formula; symmetry; system; theory; remark; result
triclinic Sn2W2Te3S5; P1, no. 1; -; r2SCAN+rVV10; doubtful: the cells may differ in a second way, such as a distortion that only some of them made, so their differences needn't come from the stated change; "electronic density of states near the Fermi level (within about 0.4 eV) 0.402 states/eV per atom; arithmetic mean of the Voigt and Reuss shear moduli 11.13 GPa; Young's modulus E in the Hill approximation 29.76 GPa"
tetragonal In5CN4; I4/m, no. 87; -; v2-sregTM; -; electronic density of states near the Fermi level (within about 0.4 eV) 0.398 states/eV per atom
rhombohedral PtPbNi2O6; R3, no. 146; -; DFT (PBEsol); -; "electronic density of states near the Fermi level (within about 0.4 eV) 0.404 states/eV per atom; near-EF spin polarization -28.87 %; highest spin moment of any atom 1.239 μB"
monoclinic WPO5; C2/c, no. 15; -; r2SCAN meta-GGA; -; electronic density of states near the Fermi level (within about 0.4 eV) 0.406 states/eV per atom
MgSc2Pd4Sn; R-3m; neutral Pd vacancy (next to 3 Mg, 6 Pd, 4 Sc and 1 Sn), 32-atom cell; DFT (PBEsol); -; electronic density of states near the Fermi level (within about 0.4 eV) 0.483 states/eV per atom
monoclinic Mo3Ta5; C2/m, no. 12; Ti replacing Ta (Ti_Ta) (site 3 of 3), substituted fraction x = 1/15; r2SCAN+SOC; -; electronic density of states near the Fermi level (within about 0.4 eV) 0.818 states/eV per atom
trigonal Nb3ZrCN3; P3m1, no. 156; P replacing N (P_N) (site 1 of 3), substituted fraction x = 1/12; MS-B86bl; -; electronic density of states near the Fermi level (within about 0.4 eV) 0.380 states/eV per atom
cubic RuO2 (ruthenium oxide); Pa-3, no. 205; Be replacing Ru (Be_Ru), substituted fraction x = 1/8; OFR2; -; electronic density of states near the Fermi level (within about 0.4 eV) 0.539 states/eV per atom
tetragonal AlCo3Ti2; P4/mmm, no. 123; neutral vacant Co site (Va_Co) (next to 4 Al and 4 Ti), calculated in a cell of 24 atoms; MVS; -; "electronic density of states near the Fermi level (within about 0.4 eV) 0.571 states/eV per atom; near-EF spin polarization 36.49 %; net μ_spin per cell 7.03 μB; highest spin moment of any atom 1.367 μB"
orthorhombic W2Ta3N5; Amm2, no. 38; neutral vacant W site (Va_W) (site 2 of 2), calculated in a cell of 50 atoms; r2SCAN-L; -; electronic density of states near the Fermi level (within about 0.4 eV) 0.241 states/eV per atom
monoclinic BiInSc4O; P2_1/m, no. 11; Ta replacing Sc (Ta_Sc) (site 1 of 3), substituted fraction x = 1/16; DFT (PBEsol); -; electronic density of states near the Fermi level (within about 0.4 eV) 0.752 states/eV per atom
monoclinic Ni3NbTi4Ge4; Pm, no. 6; Cu replacing Ni (Cu_Ni) (3-fold site), substituted fraction x = 1/6; r2SCAN meta-GGA; -; electronic density of states near the Fermi level (within about 0.4 eV) 0.643 states/eV per atom